Within r2SCAN+rVV10, CoAu2Mo2Te5 (P21/m) is found to have a theoretical band gap of 0.0 eV.
Mo2O5 (C2/c) was studied in r2SCAN+U, where its E(lowest collinear) − E(noncollinear) equals 0.0 meV per magnetic atom, its energy lowering due to spin noncollinearity with the structure frozen equals 0.0 meV per magnetic atom, its stabilisation energy of non-coplanar magnetic order with respect to the lowest-energy planar or collinear order equals 0.0 meV per magnetic atom, its E(trial's own order) − E(lowest order found, collinear or not) equals 1.1 meV per magnetic atom, its net magnetization per magnetic atom after relaxation of the spin directions equals 1.00 Bohr magnetons and its magnetisation with non-collinear order allowed equals 0.11 T.